* zinc-blende ZnS, substitutional Bi impurity at the S site (Bi(S)): HSE06 (remark: spin-orbit coupling matters here, and is left out; the host's gap may be too narrow; not checked against measurements) E(2+/+) - E_VBM 0.53 eV, E_CBM - E(2+/+) 2.85 eV, E(+/0) - E_VBM 1.16 eV, E_CBM - E(+/0) 2.22 eV, E(0/-) - E_VBM 1.79 eV, E_CBM - E(0/-) 1.58 eV
* bixbyite In2O3 [Ia-3], Zn on In's site next to interstitial H, in its lowest form at each charge: DD-r2SCAN (remark: not checked against measurements) E(+/0) - E_VBM 0.91 eV, pressure coefficient of the (+1/0) charge transition level with respect to the valence band edge -14 meV/GPa, shift per unit pressure of the (+1/0) trap depth measured from the conduction band edge, EC − ET 49 meV/GPa
* rhombohedral YOF, substitutional Rh impurity at the Y site (Rh(Y)): HSE06 (remark: less sure for a partly filled d or f shell; the host's gap may be too narrow) E(-/2-) - E_VBM 3.74 eV, E_CBM - E(-/2-) 2.90 eV
* wurtzite AlN [P63mc], Li on Al's site, net spin 2 μB at charge 0 and 1 μB at charge -1: HISS (remark: this method missed its lab check) E(0/-) - E_VBM 1.56 eV, E_CBM - E(0/-) 5.06 eV
* cubic Y2O3 [Ia-3], Mn interstitial (Mn(i)): DD-RSH-CAM (remark: a lower state may be missing; not converged with the cell's size; less sure for a partly filled d or f shell; a charge may not be stable; the carriers may be the host's own; the host's gap may be too wide; this method missed its lab check) E(2-/3-) - E_VBM 7.01 eV, E_CBM - E(2-/3-) 0.07 eV
* c-BN, C-C pair (C(B)–C(B)), in its lowest form at each charge: DD-r2SCAN (remark: the pair may not be bound; not checked against measurements) E(2+/+) - E_VBM 4.32 eV, pressure coefficient of the (+2/+1) charge transition level with respect to the valence band edge 12 meV/GPa, shift per unit pressure of the (+2/+1) trap depth measured from the conduction band edge, EC − ET -8 meV/GPa
* InGaZnO4 [P2/m], interstitial F next to interstitial F, with its cations ordered, net spin 1 μB at charge -1 and 0 μB at charge -2, in a metastable form at charge -2: HSE06 (remark: one charge is never the lowest (negative U)) E(-/2-) - E_VBM 1.84 eV, E_CBM - E(-/2-) 1.18 eV
* sapphire (Al2O3), substitutional W impurity at the Al site (W(Al)), net spin 1 μB at charge +2 and 2 μB at charge +1: HISS (remark: a lower state was found; this method missed its lab check) E(2+/+) - E_VBM 3.62 eV, E_CBM - E(2+/+) 5.82 eV
* Al7BN8 [Cm], Au interstitial (Au(i)), an ordered alloy: HSE06 (remark: a lower state may be missing; spin-orbit coupling matters here, and is left out; less sure for a partly filled d or f shell; the host's gap may be too narrow; this method missed its lab check) E(+/-) - E_VBM 3.70 eV, E_CBM - E(+/-) 1.34 eV
* zinc-blende GaAs [F-43m], substitutional Zr impurity at the Ga site (Zr(Ga)), in its lowest form at each charge: r²SCAN E(+/0) - E_VBM 0.87 eV, pressure coefficient of the (+1/0) charge transition level with respect to the valence band edge -6 meV/GPa, shift per unit pressure of the (+1/0) trap depth measured from the conduction band edge, EC − ET 116 meV/GPa
* monoclinic HfO2, C-La pair (C(O)–La(Hf)), on the O site with 4 Hf neighbours at a mean 2.20 Å, net spin 0 μB at charge -1 and 1 μB at charge -2, in a metastable form at charge -1: HSE06 (remark: a lower electronic state was found) E(-/2-) - E_VBM 2.67 eV, E_CBM - E(-/2-) 3.05 eV
* monoclinic ZrO2 [P21/c], Ag on Zr's site, net spin 0 μB at charge +1 and 1 μB at charge 0: DD-r2SCAN (remark: the same atoms are lower as another defect; the spin is unsure; one charge is never the lowest (negative U)) E(+/0) - E_VBM 1.82 eV, E_CBM - E(+/0) 4.19 eV
* B-Ta2O5, substitutional Co impurity at the Ta site (Co(Ta)): HSE06 (remark: less sure for a partly filled d or f shell; an unsure finite-size correction; the host's gap is unsure; this method missed its lab check) E(6+/4+) - E_VBM 0.71 eV, E_CBM - E(6+/4+) 4.04 eV
* hafnon (HfSiO4), substitutional Co impurity at the Hf site (Co(Hf)), net spin 4 μB at charge -1 and 3 μB at charge -2: HISS (remark: this method missed its lab check) E(-/2-) - E_VBM 2.77 eV, E_CBM - E(-/2-) 5.44 eV
* zircon-type ZrSiO4, P-vacancy pair (P(Si)–v(Zr)), in its lowest form at each charge: r²SCAN (remark: not checked against measurements) E(-/3-) - E_VBM 0.90 eV, pressure coefficient of the (-1/-3) charge transition level with respect to the valence band edge 16 meV/GPa, shift per unit pressure of the (-1/-3) trap depth measured from the conduction band edge, EC − ET 11 meV/GPa
* low quartz (SiO2), substitutional Tc impurity at the Si site (Tc(Si)), net spin 2 μB at charge +1 and 1 μB at charge 0: r²SCAN (remark: the spin is unsure; this method missed its lab check) E(+/0) - E_VBM 2.82 eV, E_CBM - E(+/0) 3.79 eV
* ferroelectric LiNbO3 [R3c], Re on Nb's site: DD-RSH-CAM (remark: spin-orbit coupling matters here, and is left out; less sure for a partly filled d or f shell; the carriers may be the host's own; a charge may not be stable) E(-/3-) - E_VBM 5.41 eV, E_CBM - E(-/3-) 0.78 eV, E(3-/4-) - E_VBM 5.64 eV, E_CBM - E(3-/4-) 0.56 eV
* rhombohedral perovskite AlLaO3, substitutional Sr impurity at the La site (Sr(La)), net spin 1 μB at charge 0 and 0 μB at charge -1: DD-r2SCAN E(0/-) - E_VBM 0.64 eV, E_CBM - E(0/-) 5.60 eV
* Ga3AlP4 [P-43m], Sb on Ga's site, an ordered alloy: HSE06 E(2+/+) - E_VBM 1.13 eV, E_CBM - E(2+/+) 1.16 eV, E(+/0) - E_VBM 1.49 eV, E_CBM - E(+/0) 0.80 eV
* zinc-blende SiGe, H-O pair (H(i)–O(i)), an ordered alloy, net spin 0 μB at charge +1 and 1 μB at charge 0, in a metastable form at charge +1: HSE06 (remark: one charge is never the lowest (negative U)) E(+/0) - E_VBM 0.35 eV, E_CBM - E(+/0) 0.74 eV
* an extra La atom in amorphous GeO2, mean over cells' lowest sites: HSE06 on r2SCAN geometries (remark: not checked against measurements; a learned potential made the glass; charge or spin leaves the guest in some cells) E(+/0) - E_VBM 4.78 eV
* tetragonal TiPbO3 [P4mm], substitutional Ni impurity at the Ti site (Ni(Ti)): HSE06 (remark: less sure for a partly filled d or f shell; a charge may not be stable; a lower state may be missing; the host's gap is unsure; this method missed its lab check) E(2-/3-) - E_VBM 2.92 eV, E_CBM - E(2-/3-) 0.19 eV
* 4H-SiC [P63mc], substitutional B impurity at the Si site (B(Si)), on the 2b site with 4 C neighbours at a mean 1.89 Å: r2SCAN with HSE06 band edges + a polaron self-interaction correction (remark: may be too deep; the host's gap may be too narrow; this method missed its lab check) E(0/-) - E_VBM 0.38 eV, E_CBM - E(0/-) 2.76 eV; vs measured: SiC (4H, P63mc): defect level above the valence band = 647 meV, or 0.647 eV (for B, acceptor, hexagonal site, photoluminescence), defect level above the valence band = 280 meV (for B, acceptor, hexagonal site)
* MgZn3Se4 [P-43m], B on Zn's site, an ordered alloy: G₀W₀@r2SCAN + r2SCAN relaxation energies (remark: a charge may not be stable; the host's gap may be too narrow; not converged with the cell's size; not checked against measurements) E(+/-) - E_VBM 2.92 eV
* rhombohedral TiBaO3, substitutional N impurity at the O site (N(O)): G₀W₀@r2SCAN + r2SCAN relaxation energies (remark: an unsure finite-size correction; the host's gap is unsure; not converged with the cell's size; not checked against measurements) E(5+/4+) - E_VBM 0.30 eV
* single interstitial Rh atom in a-Al3O3N, mean over cells' lowest sites: r2SCAN+rVV10 on r2SCAN geometries (remark: not checked against measurements; a learned potential made the glass) E(3+/2+) - E_VBM 0.18 eV, E(2+/+) - E_VBM 0.91 eV, E(+/0) - E_VBM 2.17 eV, E(0/-) - E_VBM 2.45 eV
* Al7GaN8 [Cm], substitutional Au impurity at the Al site (Au(Al)), an ordered alloy, on the 2a site with 4 N neighbours at a mean 1.90 Å: DD-RSH-CAM (remark: spin-orbit coupling matters here, and is left out; less sure for a partly filled d or f shell) E(+/0) - E_VBM 1.64 eV, E_CBM - E(+/0) 4.35 eV, E(0/-) - E_VBM 2.42 eV, E_CBM - E(0/-) 3.57 eV, E(-/2-) - E_VBM 3.21 eV, E_CBM - E(-/2-) 2.78 eV
* anatase TiO2, Mg-Y pair (Mg(Ti)–Y(Ti)), in its lowest form at each charge: HSE06 (remark: the pair may not be bound; its two charges lie on unlike sites or axes; not checked against measurements) E(-/3-) - E_VBM 1.50 eV, pressure coefficient of the (-1/-3) charge transition level with respect to the valence band edge -3 meV/GPa, shift per unit pressure of the (-1/-3) trap depth measured from the conduction band edge, EC − ET 1 meV/GPa
* nearest-neighbor N_Se–N_Se pair on opposite sides of a free-standing 2H-MoSe2 monolayer: HSE06 (remark: a charge is only barely stable; such values missed their lab check) E(0/-) - E_VBM 1.75 eV, E_CBM - E(0/-) 0.22 eV, absolute (0/-1) transition level (vacuum level = 0) -3.97 eV, E(-/2-) - E_VBM 1.78 eV, E_CBM - E(-/2-) 0.20 eV, absolute (-1/-2) transition level (vacuum level = 0) -3.94 eV
* ZrHfO4 [Cmmm], Pd interstitial (Pd(i)): r2SCAN with HSE06 band edges (remark: a lower state may be missing; less sure for a partly filled d or f shell; the host's gap may be too narrow) E(3+/2+) - E_VBM 1.75 eV, E_CBM - E(3+/2+) 3.55 eV, E(0/2-) - E_VBM 4.50 eV, E_CBM - E(0/2-) 0.80 eV
* β-Ga2O3 [C2/m], Ti-vacancy pair (Ti(Ga)–v(O)), on the Ga site with 6 O neighbours at a mean 2.00 Å and the O site with 3 Ga neighbours at a mean 1.87 Å, net spin 0 μB at charge +1 and 1 μB at charge 0: r²SCAN (remark: the pair isn't bound at some charges; this method missed its lab check) E(+/0) - E_VBM 2.76 eV, E_CBM - E(+/0) 0.26 eV
* diamond (C), substitutional Au impurity (Au(C)), net spin 3 μB at charge 0 and 2 μB at charge -1: r²SCAN (remark: this method missed its lab check) E(0/-) - E_VBM 3.02 eV, E_CBM - E(0/-) 1.34 eV